First-principles data

1. P substituting for Al at the Σ5 (210)[001] symmetric tilt grain boundary in CsCl-type NiAl, substituting on the most compressed Al site, one solute atom per 0.73 nm²: DFT-r2SCAN (remark: not checked against measurements) segregation energy from a substitutional site in bulk NiAl (negative if bound) -0.39 eV